Computed values

formula & space group & case & method & V/N [Å3/atom] \\
\hline
GaAl5As6 & Cm & -1% uniaxial strain along [100] & PET-OMAD-S (machine-learned potential) & 22.8 \\